Simulation summary

PtSiS (space group Pca21), temperature: 300 by Boltzmann equation in PET-MAD, on a structure that the potential relaxed and DFT didn't => mean phonon thermal conductivity κph at 300 K from the Peierls-Boltzmann equation with a learned interatomic potential 36.53 W/(m·K), largest principal value of the lattice thermal conductivity tensor at 300 K (machine learning interatomic potential, phonon BTE) 41.68 W/(m·K), smallest principal value of the MLIP-based BTE lattice thermal conductivity tensor at 300 K 27.38 W/(m·K), anisotropy factor κ_lat(max)/κ_lat(min) at T = 300 K from the BTE with MLIP force constants 1.52, orientation-averaged phonon thermal conductivity at 300 K excluding phonon-isotope scattering (BTE with MLIP force constants) 37.63 W/(m·K), avg. phonon linewidth/frequency (300 K, BTE, ML potential) 0.24 %
As2TeS (space group Imm2) by r²SCAN+rVV10 => volume 27 Å³/atom
Mn5Ti3GeO18 (space group Cm) by r2SCAN => bulk modulus K 180 GPa
CsBaP (space group Pbcn), temperature: 300 by Boltzmann equation in PET-MAD, on a structure that the potential relaxed and DFT didn't => off-diagonal share of the lattice thermal conductivity at 300 K in an MLIP-based BTE calculation 21.77 %, relative contribution of four-phonon processes to the scattering of heat-carrying modes at 300 K, from the Boltzmann transport equation with a machine-learned potential 13.9 %, cutoff MFP giving half of the total lattice thermal conductivity at 300 K by the BTE with a machine-learned force field 8.5 nm, a-axis lattice thermal conductivity at 300 K (BTE, machine-learned potential) 0.49 W/(m·K), BTE-calculated LTC along the b axis at 300 K using a machine-learning force field (MLFF) 0.58 W/(m·K), κL along c at 300 K (MLIP-BTE) 0.75 W/(m·K)
Tc5Si3 (space group Pbam) by r2SCAN => volume 13 Å³/atom
WFe2B2 (space group P4/mbm) by r2SCAN => density ρ 10.78 g/cc, crystal binding energy relative to isolated atoms 6.23 eV atom⁻¹, total density of states (TDOS) at EF 0.381 per eV per atom
Tl3Ge3S2 (space group P-3m1) by r²SCAN+rVV10 => density ρ 6.87 g/cc, ΔE vs. competing phases 37 meV per atom, crystal binding energy relative to isolated atoms 3.43 eV atom⁻¹
NaBi3 (space group Cmmm) by r²SCAN, from the optical spectrum => Drude plasma frequency 3.64 eV
Lu5RhAu9 (space group I4mm) by r²SCAN, from the Fermi surface => mean plasma frequency 3.53 eV
ScInSe3 (space group Fddd) by HSE06 => computed E_gap 1.6 eV
Pd5CuZn3 (space group P-31m), spin-orbit: if heavy by r2SCAN => phonon-limited resistivity at 300 K along the most conductive direction (r2SCAN, with any spin-orbit correction) 5.67 μΩ-cm, r2SCAN electrical resistivity anisotropy ratio (max/min, including any SOC correction) 1.42, phonon-limited resistivity at 77 K from the Ziman formula (r2SCAN, including any spin-orbit correction) 1.18 μΩ-cm, relative increase in electron-phonon resistivity with temperature at 300 K in r²SCAN (spin-orbit correction included, if any) 0.351 % per K, Drude scattering time τ at 300 K 33.9 fs, plasma energy ħω_p (r2SCAN) 4.79 eV
Ca2FePdH6 (space group Fm-3m) by HSE06 => computed E_gap 1.5 eV
Sr2PtInGaAs3 (space group P3m1) by r2SCAN => bulk modulus K 63 GPa
V5ReH3 (space group Cm) by r2SCAN => rms group velocity of electrons at the Fermi energy 4.95 10⁵ m/s, ħω_p,a 4.01 eV, plasma frequency along the b axis 3.80 eV, plasma frequency along the c axis 3.55 eV
Na5Pr4Ge4O16F (space group I-4) by r²SCAN, Reuss's bound at 300 K => r2SCAN Reuss-averaged bulk modulus at 300 K 83.9 GPa
VCr2MnAl (space group R3m) by r2SCAN => elastic shear modulus 118 GPa, Young's modulus E 259 GPa